| Crystal | Space group | Method | Remark | Longitudinal speed of sound in a polycrystal [km/s] | Transverse speed of sound in a polycrystal [km/s] | Elastic Debye temperature [K] |
|---|---|---|---|---|---|---|
| Au5Ti | Cmmm | GGA-PBEsol | - | 3.533 | 1.370 | 180.6 |
| ordered RuAl0.25Ga0.75 | Im-3m | LDA | - | 6.199 | 3.291 | 465.4 |
| cubic rhodium silicide | P2_13 | GGA-PBEsol | - | 6.637 | 3.352 | 478.9 |
| Ta4NbV2 | Cmmm | GGA-PBEsol | - | 4.664 | 2.204 | 289.8 |
| TlPtTiLi | F-43m | MACE-MPA-0 (machine-learned potential) | - | 4.230 | 2.084 | 274.2 |
| Sr3NBi | Pm-3m | GGA-PBEsol | - | 4.171 | 2.621 | 283.6 |
| Al3CuIrRu | P2/m | GGA-PBEsol | - | 5.711 | 3.100 | 408.0 |
| Zn2Ag2Cu2Y | Imm2 | GGA-PBEsol | - | 4.242 | 1.941 | 258.9 |
| KRbS | F-43m | PET-MAD-S 1.6 (machine-learned potential) | - | 3.522 | 1.839 | 184.9 |
| Cd2SrC3N6 | C2/m | GGA-PBEsol | - | 5.131 | 2.212 | 307.5 |
| AuPt6As | Fm-3m | PET-OMat-S (machine-learned potential) | - | 3.499 | 0.980 | 132.1 |
| RbKNaSb | F-43m | MACE-MPA-0 (machine-learned potential) | - | 2.459 | 1.237 | 126.8 |
| Ag2Au7Cu | C2 | GGA-PBEsol | - | 3.462 | 1.329 | 176.5 |
| CuCoSr2 | R3m | GGA-PBEsol | - | 3.120 | 1.661 | 181.5 |
| V4NbSc | F-43m | PET-OMAD-S (machine-learned potential) | doubtful: the cell is unstable against strain in DFT | 4.723 | 0.848 | 116.6 |
| GaMn2Re | Fm-3m | HSE12 | - | 6.341 | 3.594 | 519.2 |